Q: What does r²SCAN give for NbTaRuC [P-6m2]?
A: The enthalpy of formation is -0.46 eV/atom.